With PBEsol, we obtain for ZnSnO3 in Amm2 a ΔHf of -1.35 eV/atom. With HSE06, we obtain for KTiF2Br2 in P4/mmm a largest local spin magnetic moment μ_spin of 0.911 μB.